Within DFT (PBE), S substituting for C (next to 3 Nb and 2 Ta) in TaNbC2 (P-6m2) (1 in 16) is found to have a N(E) within ~0.4 eV of EF of 0.431 states/eV per atom.

Within HSE06@PBE, a (010) slab of monoclinic Ga2Se3 (slab thickness = 12.0 Å) is found to have a calculated band gap of 2.11 eV. When bulk Ga2Se3 (β, Cc) is measured, the band gap is 1.96 eV (300 K, indirect, electroabsorption).

A (001) slab of CaBi2 (Cmcm) (slab thickness = 6.8 Å) was studied in PET-OMat-S (machine-learned potential), where its surface energy γ equals 0.53 J m⁻².

A (001) slab of rock salt MnO (Fm-3m) (slab thickness = 6.5 Å) was studied in DFT (PBEsol) (remark: not the ground state), where its N(E) within ~0.2 eV of EF equals 0.371 states/eV per atom, its spin polarisation near the Fermi level equals 17.05 % and its maximum spin magnetic moment on a single atom equals 4.264 Bohr magnetons.

Al substituting for Sn in shandite Co3InSnS2 (1 out of 4) was studied in DFT-LDA (remark: doubtful: it includes the strain energy of another functional's geometry), where its substitutional energy equals -0.22 eV.

Within PET-OMAD-S (machine-learned potential), a neutral Nb vacancy defect in Nb2CN (P-3m1) (36 atoms per supercell, pure elements as reference) is found to have a formation energy E_f of 4.44 eV.

The (101) surface of TlGaTe2 (I4/mcm) (10.5 Å film) was studied in DFT (PBEsol), where its VBM depth below vacuum equals 4.65 eV.

Te substituting for Cl in zinc-blende CuCl (F-43m) (1 in 16) was studied in GFN1-xTB (tight binding), where its calculated largest gap near EF equals 1.735 eV and its calculated E_gap (HOMO-LUMO) equals 0.000 eV. Experimentally, undoped CuCl (F-43m) has a band gap of 3.4 eV (direct).